Simulation summary

DFT-r2SCAN predicts that Fe2Mn5H13 (space group P-1, no. 2) has a magnetic moment per atom of 0.00 μ_B/atom.
r²SCAN+rVV10 predicts that SmLi3At6 (space group C2/m, no. 12) (remark: 4f levels left out) has a calculated band gap Eg of 2.93 eV.
DFT-r2SCAN gives V3CdHgAgSr2O12 (space group Ibca, no. 73) (temperature: 300) a LTC in the direction of easiest heat flow at 300 K from the phonon Boltzmann equation at the r2SCAN level of 1.02 W/m·K, an average lattice thermal conductivity κL at 300 K without isotope scattering (Boltzmann transport equation, r2SCAN) of 0.98 W/m·K, a fractional four-phonon contribution to the inverse lifetime of heat-carrying phonons at 300 K from Boltzmann transport theory at the r2SCAN level of 17.2 %, a phonon mean-free-path at a normalised accumulated thermal conductivity of 0.5 at 300 K (Peierls–Boltzmann equation, r²SCAN) of 1.6 nm, a κL along a at 300 K (BTE, r2SCAN) of 1.01 W/m·K and a κph(300 K) parallel to b from the Peierls–Boltzmann equation at the r²SCAN level of 1.02 W/m·K.
r²SCAN+rVV10 predicts that HfLu3Te4 (space group Pm-3m, no. 221) has a density of 9.58 g/cm^3, an energy relative to the most stable decomposition products of 324 meV/atom, a cohesion energy of 4.81 eV per atom and a DOS at the Fermi level of 0.55 per eV per atom.
r²SCAN+rVV10 gives ordered Mg0.2Cd0.8S (space group I-4, no. 82) a calculated min. direct gap of 1.97 eV.
DFT-r2SCAN predicts that the (10-11) surface of Zn4Ga5Al3O16 (space group R3m) (remark: may be polar) has a surface energy per unit area of 1.74 J/m^2.
DFT-r2SCAN gives InCdPS (space group P3m1, no. 156) a calculated band gap Eg of 1.24 eV.
the Boltzmann equation for a metal (on r²SCAN's electron-phonon coupling, with PBEsol's spin-orbit correction) gives Sc3Pd2Au4 (space group I4/mmm) (spin-orbit: if heavy) a phonon contribution to the electrical resistivity at 300 K of 17.26 μΩ cm, a r2SCAN electron-phonon resistivity at 300 K in the lowest-resistivity direction, including any SOC correction of 15.55 μΩ cm, a ratio of worst-direction to best-direction resistivity in r2SCAN, after any SOC correction of 1.42, an electron λ_mfp (300 K, r2SCAN, any SOC correction applied) of 9.3 nm, a Drude momentum relaxation time of electrons at 300 K in r2SCAN, with any spin-orbit coupling correction included of 17.2 fs and a r2SCAN square-wire resistivity ρ (w = 8 nm, T = 300 K, any SOC correction included) of 28.1 μΩ cm.